Computed values

| Crystal | Symmetry | Case | Functional | Result |
|---|---|---|---|---|
| USiSe | I4/mmm, tetragonal | - | r2SCAN meta-GGA | density of electronic states g(E) within roughly 0.2 eV on either side of the Fermi level 0.942 states/eV per atom; degree of spin polarisation around E<sub>F</sub> 74.36 %; maximum local spin moment 1.993 μB |
| hafnium tantalum tin selenide HfTa<sub>2</sub>SnSe<sub>8</sub> | P2/m, monoclinic | 2D sheet, 1-layer-thick film | MS1 | density of electronic states g(E) within roughly 0.2 eV on either side of the Fermi level 0.213 states/eV per atom |